DFT results

We ran r2SCAN on HSE06 geometries on a Pd substitutional in Si (silicon) (charge -1, spin 1/2, about C1 symmetry, nucleus: Si with 4 Si at 2.35 to 2.36 Å, 6.0 Å from the atom with the most spin) (remark: not the lowest state that a search found; the ground state is unsure; the isotropic part lacks core polarization) and found that its ²⁹Si isotropic hyperfine coupling constant is -35.9 MHz and its ²⁹Si dipolar hyperfine coupling T (A∥ = a_iso + 2T) is -3.99 MHz.